Simulation summary

hydroxyl-covered monoclinic HfO$_{2}$($\bar{1}$11) with OH densities of 2.3 nm⁻² (terminal) and 2.3 nm⁻² (bridging), I atom (bonded to Ti) of intact adsorbed TiI4, surface coverage 0.76 nm⁻² by r2SCAN on r2SCAN+rVV10 geometries (remark: a bond of the surface opens) => Bader atomic charge q(I) in the electronic ground state -0.51 e, q$_{Bader}$(I) with the core hole (hole charge included) 0.10 e, screening electrons gained by the adsorbate with the core hole (Bader count, which overstates charge transfer) 0.22
reactant complex of the gas-phase protolysis Rh(EtCp)(CO)2 + HCOOH → Rh(HCOO)(CO)2 + EtCpH, singlet; EtCpH: 1-ethylcyclopentadiene by ωB97X-D3(BJ) => distance between the H and C atoms that become bonded in the reaction 2.82 Å, Mayer bond order for the hydrogen–carbon bond established in the course of the reaction 0.00
the reaction Mo(N(CH3)2)4* + H* → Mo(N(CH3)2)3* + HN(CH3)2* on Si-terminated tetragonal MoSi2(112) by rev-vdW-DF2 (remark: this method missed its lab check; the surface itself rearranges; the barrier may be far too high, as the path may not begin at the reactant's lowest pose; only an estimate, as no saddle converged; further bonds break past the saddle) => E$_{act}$ vs. separately adsorbed reactants 1.69 eV
the reaction CoCp(CO)2* → Co(CO)2* + (Cp)* on Co/Si-terminated CoSi(100) precovered with 1.9 (Cp) per nm², 1.56 nm² cell by optB88-vdW//rev-vdW-DF2 (remark: the same calculation in rev-vdW-DF2 missed its lab check on clean surfaces' barriers; an adsorbed state may be short-lived; the barrier may be far too high, as the path may not begin at the reactant's lowest pose) => E$_{a}$ from the adsorbed reactant 0.67 eV
hexagonal CW [P$\bar{6}$m2], structure type WC, [2$\bar{1}$$\bar{1}$0] tensile test at a constant 4 GPa confining pressure, otherwise relaxed, stress and strain zeroed after hydrostatic loading by r2SCAN => lateral strain normal to both the tensile axis and [0001] at 30% elongation -12.6 %
one Sc atom on free-standing single-layer 1T-PtSe$_{2}$ with one Pt atom removed by HSE06+rVV10 on r2SCAN+rVV10 geometries (remark: the same calculation in r2SCAN+rVV10 missed its lab check; may not be converged; the atom pulls one of the sheet's from its place; a much deeper state that heals the lattice may be missing) => E$_{ads}$ at the most favorable site, referenced to the isolated atom, positive for binding 10.14 eV, ΔE$_{min}$ (ref. adatom on pristine sheet) -5.87 eV
Pt-for-Zr substitution in amorphous Zr$_{41}$Si$_{11}$N$_{48}$, averaged over the different sites by PBEsol on r2SCAN geometries (remark: not checked against measurements; a learned potential made the glass; some hops don't start from their lowest state; sites were chosen for an easy hop of the host's atom) => hopping barrier to a neighbouring vacant Zr site 0.70 eV
bare Cu(111) surface, intact adsorbed SiMe3(OH), surface coverage 1.14 nm⁻² by r2SCAN on r2SCAN+rVV10 geometries => work function with the adsorbate present 3.78 eV